Computed values

Crystal  Symmetry  System  Theory  Remark  Result
Zr substituting for Ni at the Σ5 (210)[001] symmetric tilt grain boundary in CsCl-type NiAl  -  uniaxial tensile strain along the GB normal at 0 K with fixed transverse dimensions, one zirconium atom per 0.37 nm² of GB, bicrystal of 88 sites, 5.7 Å wide at its narrowest, 14 Å between GBs  r²SCAN  a rearranged structure's, as it gave way in part first, so it may depend much on the loading steps  mean lateral stress (at the highest normal stress, tension positive) 10.2 GPa; shear stress on the boundary plane (at the highest normal stress) 0.0 GPa
monoclinic HfO₂  P2₁/c  Ta_Hf–In_Hf, charge -1, spin 1/2, about C1 symmetry, nucleus: Hf with 7 O at 2.04 to 2.24 Å, 3.41 Å from the atom with the most spin  HSE  hardly checked against measurements for such a metal; the isotropic part lacks core polarization  principal ¹⁷⁷Hf hyperfine value (smallest in size) 22.4 MHz; principal ¹⁷⁷Hf hyperfine value (middle in size) 23.6 MHz; principal ¹⁷⁷Hf hyperfine value (largest in size) 24.1 MHz
hydroxyl-covered (0001) face of alpha-Al₂O₃ with 15.3 bridged OH groups/nm²  -  band of the antisymmetric Si-C stretch of CH3 bonded to Si (mixed with the rock of CH3 bonded to Si; one mode per cell) at the reacting site after the step O-H* + SiMe2(NMe2)2 → O-SiMe2(NMe2)* + HNMe2, supercell cross-section 1.4 nm²  r2SCAN+rVV10  the product may have lower forms  mean length of the stretching bonds 1.873 Å; Cartesian force constant between the bond's two atoms (along the bond) 14.2 eV/Å²; share of the named motion in the band 37 %
non-crystalline In–Ga–Zn oxide with [In]:[Ga]:[Zn] = 1:3:6  -  Zn atom (with a share of the trapped electrons; neighbours O at 1.97, 2.09 and 2.21 Å; nearest metal Ga at 2.55 Å; 1.3 Å from the defect) at an O vacancy with one H 2.5 Å away (charge -1; as H on metal; the missing O was bonded to 1 Ga and 2 Zn; the metals nearest to the vacant site are Zn at 1.3 Å, Ga at 1.7 Å, Ga at 2.8 Å, Zn at 2.9 Å and Zn at 3.4 Å)  r2SCAN ΔSCF  not checked against measurements; a learned potential made the glass; metals trap two of the electrons, and in HSE06 such forms are almost never as stable as charge +1; without the cell's charged background, about 0.2 eV higher per unit of positive charge  core-level Zn 2p binding-energy shift (relative to its element's mean in the defect-free film) 0.04 eV
AlI₃ on Al/Sc-terminated Al₃Sc(111) with 7.7 preadsorbed Br atoms/nm²  -  cell cross-section 1.16 nm^2  r2SCAN+rVV10//rev-vdW-DF2  the same calculation in rev-vdW-DF2 missed its lab check on clean surfaces  adsorption energy (negative if bound) -0.75 eV
non-crystalline In–Ga–Zn oxide with [In]:[Ga]:[Zn] = 3:2:1  -  Ga atom (bonded to 4 O; 3.69 Å from the defect) at an O vacancy holding one H (charge -1; as H on metal; the missing O was bonded to 2 In and 2 Ga; nearest metals Ga at 1.6 Å, Ga at 1.7 Å, In at 2.5 Å, In at 2.9 Å and In at 3.5 Å)  r²SCAN  such values missed their lab check; a learned potential made the glass; metals trap two of the electrons, and in HSE06 such forms are almost never as stable as charge +1; includes a lasting rearrangement of the glass  quadrupole coupling C_Q of ⁷¹Ga 19.1 MHz; field-gradient asymmetry η 0.39
Ga_Hf near the a-HfO₂/a-InGaZn₄O₇ interface  -  1.0 Å into the amorphous HfO2 from interface 1, at a site bonded to 7 O, Fermi level at the VBM of amorphous InGaZn4O7, against α-Ga and hcp Hf  HISS  one site in one model; a hybrid's energy for a metal is a doubtful reference; not checked against measurements  formation energy (charge 0) 8.25 eV; formation energy (charge -1) 9.17 eV
ordered Mg₀.₁₂₅Zn₀.₈₇₅Se  F-43m  Sb_Mg, chemically ordered alloy  DD-RSH-CAM  -  emission width at 300 K (electron capture at charge +2) 0.37 eV
gas-phase dissociative electron attachment e⁻ + CuCp(OH2) → Cu(OH2) + Cp⁻  -  -  CCSD(T)//ωB97X-D3(BJ)  not checked against measurements  thermochemical threshold energy at 0 K 1.58 eV
non-crystalline In–Ga–Zn oxide with [In]:[Ga]:[Zn] = 5:1:3  -  In atom (neighbours O at 2.12, 2.18, 2.19, 2.22, 2.29 and 2.54 Å; nearest metal Zn at 3.01 Å; 6.35 Å from the defect) at an O vacancy holding one H (charge 0; as H on metal; the missing O was bonded to 1 Ga and 2 Zn; nearest metals Zn at 1.6 Å, Zn at 2.0 Å, Ga at 2.3 Å, In at 3.1 Å and Ga at 3.4 Å)  HSE06 on r2SCAN geometries  a learned potential made the glass; it may ionize in a larger cell; this form is never the stable one in HSE06  net s spin on the atom (in its PAW sphere) 0.003 electrons; net p spin on the atom (in its PAW sphere) 0.001 electrons; net d spin on the atom (in its PAW sphere) 0.000 electrons
hydroxylated α-cristobalite SiO₂(101) (single silanols, 4.9 OH/nm²)  -  reaction Zn-O-H* + LaCp3 → Zn-O-La(C5H5)2* + CpH (next cycle's ligand exchange; following O-H* + ZnMe2 → O-ZnMe* + CH4 and then O-ZnMe* + H2O → O-Zn(OH)* + CH4; the grafted Zn is bonded to one O and one OH of the surface), slab area 1.63 nm² per cell  transition-state theory on HSE06-D3(BJ)//r2SCAN+rVV10 with a ωB97M-V cluster correction  r2SCAN+rVV10 missed its lab check on barriers; other bonds change too  log10 of the rate constant of crossing the barrier in s⁻¹ (from the adsorbed state, 100 °C) 7.4; log10 of the rate constant of crossing the barrier in s⁻¹ (from the adsorbed state, 200 °C) 8.6; log10 of the rate constant of crossing the barrier in s⁻¹ (from the adsorbed state, 300 °C) 9.4; log10 of the rate constant of crossing the barrier in s⁻¹ (from the adsorbed state, 400 °C) 9.9
aqueous Si–Ge hydrolysis (cluster: SiH(GeH₃)(OH)-GeH₃, model for: SiGe, reagent: H2O, assisting species: NH₃)  -  explicit solvation by 3 further H2O, 1 mol dm⁻³ etchant, by an associative mechanism  r2SCAN-D4/SMD//B3LYP-D4  this method missed its lab check  Gibbs energy of the reactant complex relative to the separated reactants (25 °C) 3.6 kJ/mol; Gibbs energy of the first transition state relative to the separated reactants (Si-O forms and H transfer, 25 °C) 38.7 kJ/mol; Gibbs energy of the first intermediate relative to the separated reactants (adduct, 25 °C) 32.5 kJ/mol; Gibbs energy of the second intermediate relative to the separated reactants (with the bond broken and a new group on the center, 25 °C) 6.5 kJ/mol; Gibbs energy of the third transition state relative to the separated reactants (H transfer, 25 °C) 9.8 kJ/mol; Gibbs energy of the product complex relative to the separated reactants (25 °C) -68.7 kJ/mol
XeF2 adsorbed on GaN(0001), with OH on three in four of the top Ga atoms and H2O on the rest  -  coverage 0.95 per nm², reacted: split into Xe (unbound) and 2 × F (on Ga), 2 Xe-F bonds opened  r2SCAN+rVV10  not checked against measurements; the slab has an unscreened polarization field; the surface is metastable, as it has a lower form; other products may be lower  reactive adsorption energy from the gas (negative if exothermic) -0.83 eV
oxygen vacancy with an added hydrogen atom near the interface of Al₂O₃ deposited on cation-terminated In₀.₅Ga₀.₅As(001)  -  d = 0.1 Å into In₀.₅Ga₀.₅As, measured from interface 1 (Al₂O₃ on the upper, cation-terminated (001) face of In₀.₅Ga₀.₅As)  HSE  one site in one model; the passivant doesn't stay bonded at the defect; not checked against measurements  binding energy (positive if bound) relative to a free H atom (charge +1 before and after) 3.03 eV; binding energy (positive if bound) relative to a free H atom (charge 0 before and after) 1.50 eV; binding energy (positive if bound) relative to a free H atom (charge -1 before and after) 3.35 eV; binding energy (positive if bound) relative to a free H atom (Fermi level at the VBM of In0.5Ga0.5As) 2.70 eV; binding energy (positive if bound) relative to a free H atom (Fermi level at mid-gap of In0.5Ga0.5As) 2.44 eV; binding energy (positive if bound) relative to a free H atom (Fermi level at the CBM of In0.5Ga0.5As) 2.18 eV
SiC  P6₃mc  interstitial Li at the single Shockley stacking fault (3,1) on (0001), 4H stacking, Zhdanov indices ordered towards the Si face, total charge +1 e  r²SCAN  not checked against measurements  segregation energy (on the lowest site near the fault's middle, negative if bound, from the side of the polar fault on which the guest's energy is lower) 0.011 eV
Si  -  Te_Si–Ga_Si, charge 0, spin 1/2, about C3v symmetry, nucleus: Si with 3 Si at 2.33 to 2.34 Å and 1 Te at 2.62 Å, with the most spin, mean of 3 alike  PBEsol on HSE06 geometries  the cell is far too small for this state; sensitive to the k-mesh  net spin on the atom (in its Voronoi cell) 0.062 electrons
Zn at the Σ5 (001) twist grain boundary in bcc Mo  -  substituting for Mo, 1.01 solute atoms per nm²  PBEsol + Landauer transport  the same calculation in r2SCAN missed its lab check on pure metals' clean boundaries; may not be converged  specific resistance added to the clean boundary's 0.010 fΩ m²; specific resistance 1.08 fΩ m²; mean electron reflection probability 57.9 %; Landauer conductance per area 0.5352 ×10¹⁵ S/m²
Si dangling bond (three C back bonds) near the interface of SiO₂ with the polar faces of 4H-SiC  -  0.8 Å into the 4H-SiC from interface 1, the Si face, (0001), of 4H-SiC against SiO2, total charge +1, reaction: Si-F → bare Si + F in a nearby bond  HISS  one path at one site in one model; the bonds that change differ from those named; an end point may not be fully relaxed; not checked against measurements  energy of the transition state relative to the neutral passivated site alone and a hole at the valence edge of 4H-SiC 1.36 eV; energy of the final state relative to the neutral passivated site alone and a hole at the valence edge of 4H-SiC -0.69 eV
diffusion of the O interstitial or interstitialcy along the (11-21) twin boundary in WC-type TaN  -  -  RPBE  not checked against measurements  migration barrier (along [1-100]) 2.81 eV; migration barrier (along [11-2-6]) 2.81 eV; migration barrier in the easiest direction minus the bulk's -0.95 eV; migration barrier in the easiest direction minus the bulk's, plus the segregation energy -2.29 eV
Ca-doped layered hexagonal ZnO (8.33% of cation sites, layers held flat)  -  lattice-matched in plane to wurtzite (0001), biaxially strained by 0%, one SQS supercell (Zn₄₄Ca₄O₄₈)  GGA-PBEsol  not checked against measurements  lattice constant a 3.272 Å; lattice constant c 4.943 Å
non-crystalline In–Ga–Zn oxide with [In]:[Ga]:[Zn] = 1:2:1  -  O atom (bonded to 1 In and 2 Ga; 3.16 Å from the defect) at interstitial H (charge -1; as a hydroxyl; nearest metals Zn at 2.5 Å, Zn at 2.5 Å, Ga at 2.6 Å, Ga at 2.6 Å and Ga at 2.9 Å)  r²SCAN  such values missed their lab check; a learned potential made the glass; metals trap two of the electrons, and in HSE06 such forms are almost never as stable as charge +1; includes a lasting rearrangement of the glass  quadrupole coupling C_Q of ¹⁷O 6.35 MHz; field-gradient asymmetry η 0.19
ZnTe  F-43m  pure shear stress on the (111) plane in the [11-2] direction  r²SCAN  -  true shear stress (at 1.4% shear strain) 0.27 GPa; true shear stress (at 3.5% shear strain) 0.65 GPa; true shear stress (at 7% shear strain) 1.22 GPa; true shear stress (at 10.5% shear strain) 1.72 GPa; true shear stress (at 14% shear strain) 2.12 GPa; true shear stress (at 17.5% shear strain) 2.45 GPa
Si dangling bond bonded to two O atoms and one Si atom near the interface between SiO₂ and Si(110)  -  1.4 Å into the amorphous SiO2 from interface 1, total charge 0, reaction: Si-F + H2O → Si-OH + HF  HSE06 + transition-state theory with a kT/h prefactor  one path at one site in one model; a route with other bond changes is lower; not checked against measurements  log10 of the zero-point-corrected forward rate per second (at 125 °C) -9.0; log10 of the zero-point-corrected forward rate per second (at 400 °C) 0.2
GaAs  -  Liᵢ–Be_Ga, charge 0, C3v symmetry, local vibrational mode: the 3rd highest of 4, 2-fold degenerate  r²SCAN  may depend on the cell's size and k-points  harmonic wavenumber 349 cm-1; harmonic wavenumber (⁶Li in place of ⁷Li at the defect's Li) 369 cm-1